Simulation summary

Q: What does harmonic transition-state theory on rev-vdW-DF2 give for cleavage of hydrogen from surface-bound SiH<sub>2</sub>Cl, with SiHCl and H both staying adsorbed, on C54-TiSi<sub>2</sub>(111) terminated by silicon (remark: this method missed its lab check on barriers)?
A: The lg(k<sub>fwd</sub>/s⁻¹) at 200 °C is 10.7, the lg(k<sub>fwd</sub>/s⁻¹) at 300 °C is 11.0, the lg(k<sub>fwd</sub>/s⁻¹) at 400 °C is 11.2 and the log10 of the site-normalized backward rate constant in s⁻¹ at unit coverages, 300 °C is 8.9.

Task: estimate the harmonic transition-state theory on RPBE//rev-vdW-DF2 result for the decomposition of surface-bound CH<sub>2</sub>C(CH<sub>2</sub>)NH<sub>2</sub> to surface-bound CH<sub>2</sub>C(CH<sub>2</sub>)NH and hydrogen adatom on Cu(111).
Answer: lg(k<sub>fwd</sub>/s⁻¹) at 200 °C 0.0, lg(k<sub>fwd</sub>/s⁻¹) at 300 °C 2.3, lg(k<sub>fwd</sub>/s⁻¹) at 400 °C 3.9 and log10 of the site-normalized backward rate constant in s⁻¹ at unit coverages, 300 °C 7.7

Q: What does harmonic transition-state theory on r2SCAN+rVV10//rev-vdW-DF2 give for the decomposition of surface-bound AlCl<sub>2</sub> to surface-bound AlCl and chlorine adatom on Ru(0001) (remark: the same calculation in rev-vdW-DF2 missed its lab check on barriers)?
A: The lg(k<sub>fwd</sub>/s⁻¹) at 200 °C is 12.1, the lg(k<sub>fwd</sub>/s⁻¹) at 300 °C is 12.1, the lg(k<sub>fwd</sub>/s⁻¹) at 400 °C is 12.2 and the log10 of the site-normalized backward rate constant in s⁻¹ at unit coverages, 300 °C is 8.1.

Task: estimate the harmonic transition-state theory on r2SCAN+rVV10//rev-vdW-DF2 result for the reaction Si3H8* → SiH3SiH2SiH2* + H* on Si-terminated ZrSi2(021) (axes c < a < b) (remark: the same calculation in rev-vdW-DF2 missed its lab check on barriers; a pose with a barely broken bond is lower).
Answer: lg(k<sub>fwd</sub>/s⁻¹) at 200 °C 11.7, lg(k<sub>fwd</sub>/s⁻¹) at 300 °C 11.9 and lg(k<sub>fwd</sub>/s⁻¹) at 400 °C 12.0

Task: estimate the harmonic transition-state theory on r2SCAN+rVV10//rev-vdW-DF2 result for the surface reaction AlH(CH<sub>3</sub>)<sub>2</sub>* + TiBr<sub>4</sub>* → AlH(CH<sub>3</sub>)<sub>2</sub>Br* + TiBr<sub>3</sub>* on the Al-terminated γ-TiAl(110) surface (remark: the same calculation in rev-vdW-DF2 missed its lab check on barriers; the energy of spin polarization is rev-vdW-DF2's; the barrier may be too low, as DFT didn't follow the whole path; the slab's lower magnetic state isn't used).
Answer: log10 of the forward rate constant in site⁻¹ s⁻¹ at 200 °C and unit coverages -3.8, log10 of the forward rate constant in site⁻¹ s⁻¹ at 300 °C and unit coverages -0.9 and log10 of the forward rate constant in site⁻¹ s⁻¹ at 400 °C and unit coverages 1.1

Task: estimate the harmonic transition-state theory on r2SCAN+rVV10//rev-vdW-DF2 result for SiCl* → Cl* + Si* on W(110) (remark: the same calculation in rev-vdW-DF2 missed its lab check on barriers; the saddle is mainly another motion than the bond's breaking).
Answer: lg(k<sub>fwd</sub>/s⁻¹) at 200 °C 7.4, lg(k<sub>fwd</sub>/s⁻¹) at 300 °C 8.2, lg(k<sub>fwd</sub>/s⁻¹) at 400 °C 8.8 and log10 of the site-normalized backward rate constant in s⁻¹ at unit coverages, 300 °C 2.0

Q: What does harmonic transition-state theory on r2SCAN+rVV10//rev-vdW-DF2 give for the decomposition of adsorbed C<sub>6</sub>H<sub>6</sub> to an adsorbed CCHCHCHCHCH ring and an adsorbed hydrogen atom on Mo(321) (remark: the same calculation in rev-vdW-DF2 missed its lab check on barriers)?
A: The lg(k<sub>fwd</sub>/s⁻¹) at 200 °C is 5.1, the lg(k<sub>fwd</sub>/s⁻¹) at 300 °C is 6.5, the lg(k<sub>fwd</sub>/s⁻¹) at 400 °C is 7.5, the log10 of the site-normalized backward rate constant in s⁻¹ at unit coverages, 300 °C is 3.2 and the log10 of the reactive sticking probability at 300 °C is 0.0.

Task: estimate the harmonic transition-state theory on rev-vdW-DF2 result for the surface reaction SiH<sub>2</sub>N(CH<sub>3</sub>)<sub>2</sub>_ads → N(CH<sub>3</sub>)<sub>2</sub>_ads + SiH<sub>2</sub>_ads on tetragonal WSi<sub>2</sub>(112), Si termination (remark: this method missed its lab check on barriers).
Answer: lg(k<sub>fwd</sub>/s⁻¹) at 200 °C 8.4, lg(k<sub>fwd</sub>/s⁻¹) at 300 °C 9.2, lg(k<sub>fwd</sub>/s⁻¹) at 400 °C 9.8 and log10 of the site-normalized backward rate constant in s⁻¹ at unit coverages, 300 °C 8.2

Q: What does harmonic transition-state theory on optB88-vdW//rev-vdW-DF2 give for PF<sub>3</sub>(ads) → PF<sub>2</sub>(ads) + F(ads) on Si-terminated CoSi<sub>2</sub>(111) (remark: the same calculation in rev-vdW-DF2 missed its lab check on barriers)?
A: The lg(k<sub>fwd</sub>/s⁻¹) at 200 °C is 2.5, the lg(k<sub>fwd</sub>/s⁻¹) at 300 °C is 4.3, the lg(k<sub>fwd</sub>/s⁻¹) at 400 °C is 5.6, the log10 of the site-normalized backward rate constant in s⁻¹ at unit coverages, 300 °C is 4.2 and the log10 of the reactive sticking probability at 300 °C is -3.1.

Q: What does harmonic transition-state theory on rev-vdW-DF2 give for the reaction Ta(N(CH3)2)N* → Ta(N(CH3)2)* + N* on N-terminated ε-TaN(10-11) (remark: this method missed its lab check on barriers; the saddle has no imaginary mode on a rigid slab)?
A: The lg(k<sub>fwd</sub>/s⁻¹) at 200 °C is -2.1, the lg(k<sub>fwd</sub>/s⁻¹) at 300 °C is 0.4, the lg(k<sub>fwd</sub>/s⁻¹) at 400 °C is 2.2 and the log10 of the site-normalized backward rate constant in s⁻¹ at unit coverages, 300 °C is 9.0.

Task: estimate the harmonic transition-state theory on rev-vdW-DF2 result for the reaction Al(CH3)(Cp)* → Al(CH3)* + (Cp)* on Al/Ni-terminated NiAl(110) (remark: this method missed its lab check on barriers; the saddle is mainly another motion than the bond's breaking).
Answer: lg(k<sub>fwd</sub>/s⁻¹) at 200 °C 10.1, lg(k<sub>fwd</sub>/s⁻¹) at 300 °C 10.4, lg(k<sub>fwd</sub>/s⁻¹) at 400 °C 10.6 and log10 of the site-normalized backward rate constant in s⁻¹ at unit coverages, 300 °C 9.4

Q: What does harmonic transition-state theory on RPBE//rev-vdW-DF2 give for the reaction Ru(CH3)Cl3* + H* → RuCl3* + CH4* on Al-terminated RuAl(100)?
A: The log10 of the forward rate constant in site⁻¹ s⁻¹ at 200 °C and unit coverages is 5.7, the log10 of the forward rate constant in site⁻¹ s⁻¹ at 300 °C and unit coverages is 7.1 and the log10 of the forward rate constant in site⁻¹ s⁻¹ at 400 °C and unit coverages is 8.1.